* BeZnCd2SeTe3 (Amm2): AM05+U hole conductivity effective mass (directional harmonic mean) 0.217 m_e, ΔE_mix vs. Amm2 BeZn3SeTe3 and Amm2 BeCd3SeTe3 7.345 meV per atom
* tin telluride SnTe (P63mc): DFT-LDA minimum optical phonon frequency ω_min at the Γ point (imaginary modes negative) 21.13 1/cm
* CuAlSe2 (P42/m): HSE06 hybrid DFT theoretical VBM–CBM gap 3.63 eV; vs expt.: CuAlSe2 (I-42d): band gap = 2.67 eV (direct)
* barium iridium cobalt boride BaIrCoB2 (I-4m2): r2SCAN+rVV10 DOS within ~0.4 eV of E_F 0.339 states/eV per atom
* LiSc2NbO6 (R3): DFT (PBEsol) volume per atom 11.4 Å3/atom
* Sn2Pb3S3Se2 (R-3m): DFT (PBEsol) enthalpy of formation -0.51 eV atom⁻¹
* ZrP2O6F2 (P-3m1), (0001) plane strained biaxially by +3%: SevenNet-0+D3(BJ) (machine-learned potential) strain-induced change in total energy 13.53 meV per atom, direction-averaged in-plane stress σ_ip (positive for tension) 5.475 GPa
* Ta-Nb-Co-Ag compound TaNbCo3Ag (R3m): DFT (PBEsol) minimum optical phonon frequency ω_min at the Γ point (imaginary modes negative) -95.66 1/cm
* lanthanum yttrium iron silicide La2YFe3Si6 (C2/m): PET-OMAD-S (machine-learned potential) volume per atom 17.0 Å3/atom
* SiSe2 (P6322): r2SCAN meta-GGA minimum optical phonon frequency ω_min at the Γ point (imaginary modes negative) -133.3 1/cm
* Hf-Ti-Zr-Ag compound Hf2TiZr6Ag3 (Cmmm), (001) plane strained biaxially by +3%: MS-PBEl theoretical VBM–CBM gap 0.00 eV
* Ba-Mg-Ga compound BaMgGa3 (I-4m2): mBEEF DOS within ~0.2 eV of E_F 0.371 states/eV per atom